Computed values

orthorhombic intermetallic ScNiIn2 (space group Cmcm) by r²SCAN => mean atomic volume 19.0 Å^3/atom